DFT results

At the DFT (PBEsol) level, a (100)-oriented Ru3CoAl4 surface (I4/mmm, #139) (10.4 Å thick) shows a work function of 4.84 eV. According to DFT (r2SCAN), an In substitutional on Al in BiRu2AlO6 (R3, #146) (1/4 substitution) (remark: doubtful) has a substitution energy of 3.38 eV. According to HISS, a Sn substitutional on Ti (site 2 of 2) in Ti4MnSe8 (R-3m, #166) (1/16 substitution) has a largest spin moment on one atom of 4.631 μB. At the BLYP level, the (100) surface of CaCu2Zn2 (I4/mmm) (4.1 Å film) shows a work function of 2.56 eV.